Simulation summary

r2SCAN predicts that Ti3In in Pm-3m has a net magnetization of 1.16 Bohr magnetons per atom.